First-principles data

ZnBe3P2N6 [No. 1] by a fit to the RPA's screening (on r2SCAN's bands) -> inverse screening length μ 1.50 Å⁻¹
rock-salt MgSe [Fm-3m] by a fit to the RPA's screening (on r2SCAN's bands) -> inverse screening length μ 1.22 Å⁻¹
HgCd3Te4 [No. 215] by a fit to the RPA's screening (on r2SCAN's bands) -> inverse screening length μ 1.12 Å⁻¹
β-berlinite (aluminum phosphate) by a fit to the RPA's screening (on r2SCAN's bands) -> inverse screening length μ 1.35 Å⁻¹
NaSbO3 [Fd-3m] by a fit to the RPA's screening (on r2SCAN's bands) -> inverse screening length μ 1.32 Å⁻¹
calcite-type strontium carbonate [No. 167] by a fit to the RPA's screening (on r2SCAN's bands) -> inverse screening length μ 1.41 Å⁻¹
CaIrO3-type magnesium metagermanate by a fit to the RPA's screening (on r2SCAN's bands) -> inverse screening length μ 1.51 Å⁻¹
alpha-quartz germanium dioxide [No. 152] by a fit to the RPA's screening (on r2SCAN's bands) -> inverse screening length μ 1.36 Å⁻¹
rubidium hexafluorogermanate [No. 123] by a fit to the RPA's screening (on r2SCAN's bands) -> inverse screening length μ 1.40 Å⁻¹
Ba2Sr2Ca(BO3)3Cl [No. 20] by a fit to the RPA's screening (on r2SCAN's bands) -> inverse screening length μ 1.37 Å⁻¹
silver iodide [No. 216] by a fit to the RPA's screening (on r2SCAN's bands) -> inverse screening length μ 1.17 Å⁻¹
ZnGa2SiAs4 [I-4] by a fit to the RPA's screening (on r2SCAN's bands) -> inverse screening length μ 1.21 Å⁻¹
SrO2 [I4/m] by a fit to the RPA's screening (on r2SCAN's bands) -> inverse screening length μ 1.32 Å⁻¹
potassium oxide [No. 194] by a fit to the RPA's screening (on r2SCAN's bands) -> inverse screening length μ 1.33 Å⁻¹